Computed values

sapphire (alumina), interstitial hydrogen next to an oxygen self-interstitial (Hᵢ–Oᵢ), charge state 0, total spin 1/2, approximate point group C1 / DD-PBE0 on HSE06 geometries (remark: this charge is never the stable one) / total spin population on the Al atoms -0.02 electrons / total spin population on the H atoms 0.01 electrons / total spin population on the O atoms 1.01 electrons
amorphous InGaZnO4 of low density (5.24 g/cm³), Zn atom (bonded to 4 O; 3.54 Å from the defect) at an O vacancy (charge 0; the missing O was bonded to 2 Ga and 1 Zn; nearest metals Ga at 1.6 Å, Ga at 1.7 Å, Zn at 2.6 Å, Ga at 3.3 Å and Zn at 3.5 Å) / r2SCAN (remark: such values missed their lab check; a learned potential made the glass) / C_Q (e²qQ/h) of ⁶⁷Zn 20.3 MHz / EFG asymmetry parameter η 0.67
cubic SrTiO3 (Pm-3m), Mo on Ti's site, with the pure elements as reservoirs / r2SCAN with HSE06 band edges (remark: not checked against measurements) / formation energy for EF in the middle of the band gap 2.06 eV / ground-state defect charge for EF − EV = Eg/2 2 e
gas-phase dissociative ionization e⁻ + TaCl3(NEtMe) → TaCl3⁺ + NEtMe + 2 e⁻ / PBE0-D3(BJ)//ωB97X-D3(BJ) (remark: not checked against measurements) / reaction threshold energy from thermochemistry at 0 K 11.34 eV
elementary step Ti(CH₃)₂* + * → Ti(CH₂)(CH₃)* + H* on C54-TiSi₂(111) with Si termination / harmonic transition-state theory on optB88-vdW//rev-vdW-DF2 (remark: the same calculation in rev-vdW-DF2 missed its lab check on barriers) / log10(kf/s⁻¹) at 200 °C 1.8 / log10(kf/s⁻¹) at 300 °C 3.5 / log10(kf/s⁻¹) at 400 °C 4.7 / log₁₀(k_−1/s⁻¹), reverse step, per site with θ = 1 for each reacting adsorbate, T = 300 °C 4.2
gaseous B(nPr)Cl2 / PBE0-D3(BJ) / molecular dipole moment 1.55 D / HOMO level -8.83 eV / calculated HOMO-LUMO separation 7.60 eV / zero-point vibrational energy 263.5 kJ/mol / S°(298 K) 369 J/(mol K) / ω of the strongest IR band (harmonic) 937 1/cm
Pt (platinum) (#225), coherent (111) twin boundary, ε⊥ = −3% (tension positive), energies as enthalpies at the resulting constant normal stress / RPBE on r2SCAN geometries (remark: not checked against measurements) / planar fault energy 180 mJ/m²
baddeleyite-type hafnium oxide, interstitial phosphorus (Pᵢ), at the energy minimum of the migration path / PBEsol (remark: not checked against measurements) / trace of the relaxation volume tensor for q = -1, EF at the VBM 9.3 Å^3 / Ω_rel for q = -1 with EF at the conduction-band minimum 7.8 Å^3
SiH2(NMe2)2 adsorbed on bare RuAl(110), coverage 1.00 per nm², intact / rev-vdW-DF2 (remark: the same calculation in r2SCAN+rVV10 missed its lab check; at best metastable, as a reacted form is lower in r2SCAN+rVV10) / E_slab+ads − E_slab − E_ads,free -1.72 eV
polar orthorhombic (Pca21) Hf0.5Zr0.5O2 with C on 3.12% of the cation sites, stress-free, one quasi-random Zr16Hf15CO64 cell, uniform polarization reversal through the tetragonal structure / LDA (remark: not checked against measurements; the tetragonal structure is distorted) / barrier height for polarization switching 85.3 meV per formula unit / relative energy of the reversed state (initial state = 0, dopants not redistributed) -0.3 meV per formula unit / spontaneous polarization Ps (half the switched charge along c) 53.9 μC/cm²
pristine copper (111) substrate, O atom (bonded to 3 Cu of the surface) of reacted N2O (split into N2 (on Cu) and O (on Cu)), coverage 1.14 × 10¹⁴ cm⁻² / PBEsol ΔSCF on r2SCAN+rVV10 geometries (remark: not checked against measurements; other products may be lower) / ΔBE(O 1s) vs. O bonded to N in N₂O(g) (adsorbate-free surface work function Φ added) -7.84 eV
gas-phase EI fragmentation BiI₃ + e⁻ → [BiI₂]⁺ + I + 2e⁻ / ωB97M-V//ωB97X-D3(BJ) (remark: not checked against measurements) / reaction threshold energy from thermochemistry at 0 K 9.62 eV
aqueous cleavage of the Si-O bond of Si-OH at a corner of the cube Si8O12, whose other corners bear H (a cluster model of SiO2) by HF2⁻, 1 M etchant, 3 more waters treated explicitly, associative channel / ωB97M-V/C-PCM//B3LYP-D4 (remark: this method missed its lab check) / Gibbs free energy of the reactant complex relative to the separated reactants at 25 °C 19.9 kJ/mol / Gibbs energy of the addition intermediate at 25 °C measured from the isolated reactants 11.8 kJ/mol / free energy of the second transition state (Si–O bond breaking) relative to the isolated reactants at 25 °C 59.8 kJ/mol / free energy of the product complex with respect to the isolated reactants at 25 °C -24.6 kJ/mol
amorphous In-Ga-Zn-O (In:Ga:Zn = 5:1:3), O atom (bonded to 2 In and 2 Zn; 3.63 Å from the defect) at interstitial H (charge -1; as H on metal; nearest metals In at 1.8 Å, In at 2.1 Å, Zn at 2.3 Å, In at 3.2 Å and In at 3.3 Å) / HSE06 on r2SCAN geometries (remark: such values missed their lab check; a learned potential made the glass; usually not the lowest form at this charge; includes a lasting rearrangement of the glass; the sign means little, as η is near 1) / ¹⁷O C_Q -2.56 MHz
Mo(110) with half a monolayer of O adsorbed at three-fold hollows in a (2×1) pattern, O atom (bonded to C, and to Mo of the surface) of intact adsorbed tricarbonyl(2,3-dimethylbutadiene)ruthenium, coverage 0.89 × 10¹⁴ cm⁻² / r2SCAN on r2SCAN+rVV10 geometries (remark: at best metastable, as a reacted form is lower) / ground-state QTAIM charge of O -1.15 e / net Bader charge of the core-ionized oxygen atom, core-hole charge included -0.77 e / number of electrons gained by the adsorbate on core-hole formation from Bader analysis, which overestimates the charge transfer 0.86
amorphous In-Ga-Zn-O (In:Ga:Zn = 2:1:1), Ga atom (bonded to 4 O; 2.95 Å from the defect) at interstitial H (charge -1; as H on metal; nearest metals In at 1.8 Å, Zn at 2.0 Å, In at 2.8 Å, In at 2.9 Å and Ga at 2.9 Å) / r2SCAN (remark: such values missed their lab check; a learned potential made the glass; usually not the lowest form at this charge) / ⁷¹Ga C_Q 22.5 MHz / EFG asymmetry parameter η 0.73
carbon–scandium neutral-atom pair in isolation, lowest electronic state found, head-on collision, vs. center-of-mass energy / scalar-relativistic r2SCAN (remark: not checked against measurements) / distance of closest approach r0 at E = 1000 eV 0.3237 Å / distance of closest approach r0 at E = 3000 eV 0.1955 Å
an antiparallel bilayer of ZrSe2 in AbC AcB stacking, under a vertical pressure of 4 GPa, sites lettered from the bottom, anions in capitals / HSE06-D3(BJ) on r2SCAN+rVV10 geometries (remark: not checked against measurements) / electrostatic potential step Δφ across the slab (vacuum above minus below) 70.8 mV
H₃PO₄-facilitated splitting of the Si–N linkage of Si(NH₂)F₂-N(SiH₃)₂ (a molecular model of silicon nitride) by water in aqueous media, 1 M etchant, 3 more waters treated explicitly, associative channel / ωB97M-V/SMD//B3LYP-D4 (remark: this method missed its lab check; probably overstates the barrier, as another protonated group would leave first; ωB97M-V's Si-N barriers are far below those from measured etch rates) / Δ‡G at 25 °C (greatest increase from the reactants or any preceding local minimum, counting those off the path) 64.9 kJ/mol / log10 of the reaction rate per bond in 1/s from the Eyring equation at 25 °C with 1 M etchant 1.4
HfO₂:(Al,Ta) in the polar Pca2₁ phase, on 12.5% and 12.5% of cation sites respectively, 0 GPa, Hf₂₄Al₄Ta₄O₆₄ quasirandom supercell, single configuration, single domain, 1-axis on the long axis, 3-axis on the polarization vector as defined from cubic fluorite / LDA (remark: not checked against measurements) / C44 77 GPa / C55 75 GPa / C66 115 GPa
the gas-phase reaction Ti(NMe2)3(OPh) → Ti(NMe2)3 + OPh / ωB97M(2)//PBE0-D3(BJ) (remark: not checked against measurements) / BDE_298 395.9 kJ/mol
SiGe:Sb (F-43m, N_Sb = 8.7×10²⁰ cm⁻³, 3.7% of Ge sites), non-SOC calculation, ordered alloy host at its undoped r2SCAN lattice constants, periodic neutral impurity array / r2SCAN (remark: not checked against measurements) / L-valley energy relative to the conduction band minimum in the undoped host 0.421 eV / change with doping in the height of the L valley above the conduction band edge 0.014 eV
PF₃⁻ formation via the gas-phase ion-pair process Ag(PF₃) + e → PF₃⁻ + Ag⁺ + e / r2SCAN-D4//ωB97X-D3(BJ) (remark: not checked against measurements) / reaction threshold energy from thermochemistry at 0 K 8.21 eV
elementary step SiCl₂OCH(CH₂N(CH₃)₂)(CH₃)* → SiClOCH(CH₂N(CH₃)₂)(CH₃)* + Cl* on the nickel-terminated (100) surface of δ-Ni₂Si (lattice parameters b < a < c) / r2SCAN+rVV10//rev-vdW-DF2 (remark: the same calculation in rev-vdW-DF2 missed its lab check) / intrinsic activation energy of the surface step, from the adsorbed reactant 0.26 eV